DFT results

4H-SiC(0001) with one OH on every top-layer Si atom, ordered monolayer of the silanetriol C6H7F9O3Si (O-H* + R-Si(OH)3 → O-Si(OH)2R* + H2O, R = 1H,1H,2H,2H-perfluorohexyl), coverage 2.44 molecules nm⁻², 1 per surface cell
functional: BEEF-vdW on rev-vdW-DF2 geometries
remark: this kind of calculation missed its lab check; on the hexagonally stacked one of this polytype's two terraces; such changes were mostly too negative; the silanes aren't cross-linked; the uncoated slab has two close forms, which differ in work function
coating-induced work function change Δφ from the vacuum level shift under flat-band conditions: 1.65 eV

bare Pt(111), ordered monolayer of the carboxylic acid C12H25NO2 (R-COOH → RCOO* + ½ H2, R = 11-aminoundecyl), 4.28 molecules per nm², 2 per cell
functional: r2SCAN+rVV10 on rev-vdW-DF2 geometries
remark: this kind of calculation missed its lab check; such changes were mostly too negative
ΔΦ: -2.72 eV

wurtzite ZnO, clean (10-10) surface, ordered monolayer of the thiol C11H24S (R-SH → RS* + H*, R = undecyl, H* on a surface anion), coverage 4.47 molecules nm⁻², 3 per surface cell
functional: optB88-vdW on rev-vdW-DF2 geometries
remark: this kind of calculation missed its lab check; such changes were mostly too negative
coating-induced work function change Δφ from the vacuum level shift under flat-band conditions: -0.83 eV

unmodified RuAl (110) surface, ordered monolayer of the phosphonic acid C7H9O3P (R-PO(OH)2 → RPO3H* + ½ H2, R = benzyl), coverage 3.19 molecules nm⁻², 2 per surface cell
functional: optB88-vdW on rev-vdW-DF2 geometries
remark: this kind of calculation missed its lab check; r2SCAN+rVV10's magnetism here may be an artefact; such changes were mostly too negative; noisy by about 0.05 eV
ΔΦ: -1.48 eV

bare rutile SnO2(110), ordered monolayer of the phosphonic acid C11H25O3P (R-PO(OH)2 → RPO3H* + H*, R = undecyl, H* on a surface anion), coverage 2.33 molecules nm⁻², 1 per surface cell
functional: BEEF-vdW on rev-vdW-DF2 geometries
remark: this kind of calculation missed its lab check; sensitive to the slab's thickness; such changes were mostly too negative; protons moved, so the layer isn't quite the equation's product
coating-induced work function change Δφ from the vacuum level shift under flat-band conditions: -1.12 eV